First-principles data

tetragonal Cu3Ni [P4/mmm, #123], (110) surface plane, 3.5 Å slab; PBEsol; electron work function 4.99 eV
tetragonal IrNb4Ti4 [I4/mmm, #139], (100) surface plane, 9.6 Å slab; LDA; electron work function 3.00 eV
Ti5Co4Cu [P4/mmm], (110) surface, 6.2 Å film; r2SCAN (remark: doubtful); electron work function 4.14 eV
tetragonal Al4RhIr3 [I4/mmm, #139], (100) surface plane, 10.6 Å slab; SCAN+rVV10; electron work function 5.24 eV